Calculated properties

1. amorphous InGaZnO4 of low density (4.75 g/cm³), Zn atom (bonded to 5 O; to 4 O without the defect; 3.89 Å from the defect) at interstitial H (charge -1; as H on metal; nearest metals Ga at 1.6 Å, Zn at 2.4 Å, Ga at 3.3 Å, Zn at 3.4 Å and Zn at 3.5 Å): DFT (r2SCAN) (remark: not checked against measurements; a learned potential made the glass; usually not the lowest form at this charge; without the cell's charged background, about 0.2 eV higher per unit of positive charge; with the core hole its sign may differ) initial-state zinc 1s core-electron binding energy minus its mean value in the film without defects -0.36 eV, initial-state Zn 1s core-level binding energy shift relative to the same atom in the defect-free structure -0.59 eV
2. amorphous In-Ga-Zn oxide (In:Ga:Zn = 2:1:3), Zn atom (bonded to 5 O; 3.39 Å from the defect) at interstitial H (charge -1; as a hydroxyl; nearest metals Zn at 2.5 Å, Zn at 2.6 Å, In at 2.7 Å, In at 2.9 Å and Zn at 2.9 Å): DFT (r2SCAN) (remark: not checked against measurements; a learned potential made the glass; it may ionize in a larger cell; metals trap two of the electrons, and in HSE06 such forms are almost never as stable as charge +1; without the cell's charged background, about 0.2 eV higher per unit of positive charge; with the core hole its sign may differ) initial-state zinc 1s core-electron binding energy minus its mean value in the film without defects -0.34 eV, initial-state Zn 1s core-level binding energy shift relative to the same atom in the defect-free structure 0.20 eV
3. amorphous oxide with a metal composition of In:Ga:Zn = 2:1:2, Zn atom (bonded to 5 O; 3.87 Å from the defect) at an O vacancy (charge 0; the missing O was bonded to 2 In and 2 Zn; nearest metals In at 2.0 Å, In at 2.2 Å, Zn at 2.6 Å, Zn at 3.1 Å and In at 3.7 Å): DFT (r2SCAN) (remark: not checked against measurements; a learned potential made the glass; it may ionize in a larger cell; with the core hole its sign may differ) initial-state zinc 1s core-electron binding energy minus its mean value in the film without defects 0.16 eV, initial-state Zn 1s core-level binding energy shift relative to the same atom in the defect-free structure -0.09 eV
4. amorphous oxide with a metal composition of In:Ga:Zn = 2:1:1, Zn atom (bonded to 4 O; to 5 O without the defect; 3.50 Å from the defect) at an O vacancy holding one H (charge -1; as H on metal; the missing O was bonded to 2 In and 1 Ga; nearest metals In at 1.9 Å, Ga at 2.1 Å, In at 2.3 Å, Zn at 2.7 Å and Zn at 3.2 Å): DFT (r2SCAN) (remark: not checked against measurements; a learned potential made the glass; it may ionize in a larger cell; metals trap two of the electrons, and in HSE06 such forms are almost never as stable as charge +1; without the cell's charged background, about 0.2 eV higher per unit of positive charge; with the core hole its sign may differ) initial-state zinc 1s core-electron binding energy minus its mean value in the film without defects -0.03 eV, initial-state Zn 1s core-level binding energy shift relative to the same atom in the defect-free structure 0.01 eV